Computed values

Calculations on monoclinic Fe5Mn (space group Cm) with r2SCAN meta-GGA yield a worst-axis resistivity scaling figure of merit ρ_0 × λ of 12.7 ×10⁻¹⁶ Ω m² and a current spin polarization of 72 %. With r2SCAN+U, we obtain for NaCrGe2O6 (space group C2/c) a spin splitting between the valence band edges of 0.94 eV and an onset of opposite-spin states above the bottom of the conduction band of 0.49 eV. Calculations on orthorhombic Au4In2Pd (space group Cmmm) with r2SCAN meta-GGA yield a 4d-projected local density of states at the Fermi level per eV per palladium atom of 0.23, a 5d-projected local density of states at the Fermi level per eV per gold atom of 0.14, a 5s-projected local density of states at the Fermi level per eV per indium atom of 0.083 and a 5p-projected local density of states at the Fermi level per eV per indium atom of 0.47. Calculations on monoclinic Ba2GaGeN (space group P2_1/m) with r2SCAN+rVV10 yield an elastic stiffness C11 of 87.0 GPa, an elastic stiffness C12 of 23.5 GPa, an elastic stiffness C13 of 33.1 GPa, an elastic stiffness C22 of 106 GPa, an elastic stiffness C23 of 21.8 GPa and an elastic stiffness C33 of 71.2 GPa.